{"formula": "4H-SiC", "case": "complex formed by a B dopant on a Si site and a Si vacancy, both defect sites at hexagonal (h) Si positions, net magnetization 3 μB in charge state -2 and 2 μB in charge state -3, with charge state -3 in a metastable structure", "xc": "HSE06", "remark": "the spin is unsure; the pair isn't bound at some charges; such values missed their lab check", "Franck–Condon energy EFC in final charge state -2, from the ground-state geometry of initial charge state -3 [eV]": 0.34, "Huang–Rhys factor on the q = -2 potential energy surface, starting from the q = -3 structure": 5.0, "effective phonon energy ħΩ in charge state -2, along the -2/-3 configuration coordinate [meV]": 60, "Franck–Condon energy EFC in final charge state -3, from the ground-state geometry of initial charge state -2 [eV]": 0.35, "Huang–Rhys factor on the q = -3 potential energy surface, starting from the q = -2 structure": 4.8, "effective phonon energy ħΩ in charge state -3, along the -2/-3 configuration coordinate [meV]": 64}
{"formula": "low quartz (SiO2)", "case": "Cu interstitial defect, total magnetic moment 1 μB for q = +2 and 0 μB for q = +1, metastable configuration at q = +1", "xc": "DD-r2SCAN", "remark": "such values missed their lab check", "Franck–Condon energy EFC in final charge state +2, from the ground-state geometry of initial charge state +1 [eV]": 1.50, "Franck–Condon energy EFC in final charge state +1, from the ground-state geometry of initial charge state +2 [eV]": 1.39}
{"formula": "monoclinic HfO2", "sg": "P21/c", "case": "As on Hf's site, net spin 0 μB at charge +1 and 1 μB at charge 0", "xc": "HISS", "remark": "one charge is never the lowest (negative U); such values missed their lab check", "Franck–Condon energy EFC in final charge state +1, from the ground-state geometry of initial charge state 0 [eV]": 2.38, "Huang–Rhys factor on the q = +1 potential energy surface, starting from the q = 0 structure": 56, "effective phonon energy ħΩ in charge state +1, along the +1/0 configuration coordinate [meV]": 40, "Franck–Condon energy EFC in final charge state 0, from the ground-state geometry of initial charge state +1 [eV]": 2.50, "Huang–Rhys factor on the q = 0 potential energy surface, starting from the q = +1 structure": 84, "effective phonon energy ħΩ in charge state 0, along the +1/0 configuration coordinate [meV]": 28}
{"formula": "beta-Si3N4", "case": "As dopant on a N site, 3-fold Si-coordinated N site, mean distance 1.74 Å, total magnetic moment 1 μB for q = -1 and 0 μB for q = -2, metastable configuration for q = -2", "xc": "DD-r2SCAN", "remark": "one charge is never the lowest (negative U); such values missed their lab check", "Franck–Condon energy EFC in final charge state -1, from the ground-state geometry of initial charge state -2 [eV]": 1.96, "Huang–Rhys factor on the q = -1 potential energy surface, starting from the q = -2 structure": 39, "effective phonon energy ħΩ in charge state -1, along the -1/-2 configuration coordinate [meV]": 47, "Franck–Condon energy EFC in final charge state -2, from the ground-state geometry of initial charge state -1 [eV]": 1.51, "Huang–Rhys factor on the q = -2 potential energy surface, starting from the q = -1 structure": 27, "effective phonon energy ħΩ in charge state -2, along the -1/-2 configuration coordinate [meV]": 52}
{"formula": "m-ZrO2", "case": "S dopant on an O site, 3-coordinate O site, mean O–Zr bond length 2.09 Å, spin-only moments 0 μB (charge 0) and 1 μB (charge -1)", "xc": "DD-r2SCAN", "remark": "from an extrapolated curve; such values missed their lab check", "Franck–Condon energy EFC in final charge state -1, from the ground-state geometry of initial charge state 0 [eV]": 0.70, "Huang–Rhys factor on the q = -1 potential energy surface, starting from the q = 0 structure": 15}
{"formula": "wurtzite GaN", "sg": "P6_3mc, hexagonal", "case": "Re dopant on a Ga site, M_tot = 2 μ_B at q = +2, M_tot = 1 μ_B at q = +1", "xc": "r2SCAN", "remark": "such values missed their lab check", "Franck–Condon energy EFC in final charge state +2, from the ground-state geometry of initial charge state +1 [eV]": 0.54, "Huang–Rhys factor on the q = +2 potential energy surface, starting from the q = +1 structure": 16, "effective phonon energy ħΩ in charge state +2, along the +2/+1 configuration coordinate [meV]": 28, "Franck–Condon energy EFC in final charge state +1, from the ground-state geometry of initial charge state +2 [eV]": 0.49, "Huang–Rhys factor on the q = +1 potential energy surface, starting from the q = +2 structure": 14, "effective phonon energy ħΩ in charge state +1, along the +2/+1 configuration coordinate [meV]": 27}
{"formula": "alpha-Al2O3", "sg": "R-3c", "case": "interstitial C, net spin 0 μB at charge +2 and 1 μB at charge +1, in a metastable form at charge +2", "xc": "HISS", "remark": "the same atoms are lower as another defect; one charge is never the lowest (negative U); from an extrapolated curve; such values missed their lab check", "Franck–Condon energy EFC in final charge state +1, from the ground-state geometry of initial charge state +2 [eV]": 5.64, "Huang–Rhys factor on the q = +1 potential energy surface, starting from the q = +2 structure": 93}
{"formula": "diamond cubic Si", "case": "complex formed by a monovacancy and an O interstitial defect, M_tot = 1 μ_B at q = +1, M_tot = 0 μ_B at q = 0", "xc": "r2SCAN", "remark": "a lower electronic state was found; one charge would lose its carrier to a band; from an extrapolated curve; such values missed their lab check", "Franck–Condon energy EFC in final charge state +1, from the ground-state geometry of initial charge state 0 [eV]": 0.37, "Huang–Rhys factor on the q = +1 potential energy surface, starting from the q = 0 structure": 24}
{"formula": "InGaZnO4", "sg": "P2/m, monoclinic", "case": "F interstitial defect, ordered cations, spin moment of 2 μB in the +1 charge state and 1 μB in the 0 charge state, with the 0 state in a metastable geometry", "xc": "r2SCAN", "remark": "the same atoms are lower as another defect; one charge would lose its carrier to a band; such values missed their lab check", "Franck–Condon energy EFC in final charge state 0, from the ground-state geometry of initial charge state +1 [eV]": 0.41}
{"formula": "bixbyite In2O3", "sg": "Ia-3, cubic", "case": "O vacancy, M_tot = 0 μ_B at q = +2, M_tot = 1 μ_B at q = +1", "xc": "HISS", "remark": "such values missed their lab check", "Franck–Condon energy EFC in final charge state +2, from the ground-state geometry of initial charge state +1 [eV]": 0.80, "Huang–Rhys factor on the q = +2 potential energy surface, starting from the q = +1 structure": 26, "effective phonon energy ħΩ in charge state +2, along the +2/+1 configuration coordinate [meV]": 25, "effective phonon energy ħΩ in charge state +1, along the +2/+1 configuration coordinate [meV]": 21}
{"formula": "wurtzite AlN", "case": "C interstitial defect, total magnetic moment 1 μB for q = -1 and 0 μB for q = -2, metastable configuration at q = -1", "xc": "r2SCAN", "remark": "such values missed their lab check", "Franck–Condon energy EFC in final charge state -1, from the ground-state geometry of initial charge state -2 [eV]": 0.91, "Huang–Rhys factor on the q = -1 potential energy surface, starting from the q = -2 structure": 13, "effective phonon energy ħΩ in charge state -1, along the -1/-2 configuration coordinate [meV]": 64, "Franck–Condon energy EFC in final charge state -2, from the ground-state geometry of initial charge state -1 [eV]": 0.93, "Huang–Rhys factor on the q = -2 potential energy surface, starting from the q = -1 structure": 13, "effective phonon energy ħΩ in charge state -2, along the -1/-2 configuration coordinate [meV]": 64}
{"formula": "zinc-blende SiGe", "case": "complex formed by a Ga dopant on a Si site and a Si vacancy, ordered-alloy cell, N↑ − N↓ equivalent to 0 μB with defect charge +1 and 1 μB with defect charge 0", "xc": "DD-r2SCAN", "remark": "the same atoms are lower as another defect; such values missed their lab check", "Franck–Condon energy EFC in final charge state +1, from the ground-state geometry of initial charge state 0 [eV]": 0.11, "Huang–Rhys factor on the q = +1 potential energy surface, starting from the q = 0 structure": 15, "effective phonon energy ħΩ in charge state +1, along the +1/0 configuration coordinate [meV]": 7, "Franck–Condon energy EFC in final charge state 0, from the ground-state geometry of initial charge state +1 [eV]": 0.10, "Huang–Rhys factor on the q = 0 potential energy surface, starting from the q = +1 structure": 14, "effective phonon energy ħΩ in charge state 0, along the +1/0 configuration coordinate [meV]": 7}